DFT results

According to r2SCAN, F on O's site next to a vacancy of Hf in monoclinic HfO2 (space group P21/c) (charge -3, on the O site with 3 Hf at 2.04 to 2.14 Å, atom: Hf with 6 O at 2.05 to 2.23 Å and 1 F at 2.16 Å, 2.2 Å from the defect) has a net Bader charge on Hf in the ground state of 2.65 e and a change in Hf Bader charge relative to the perfect crystal of 0.00 e.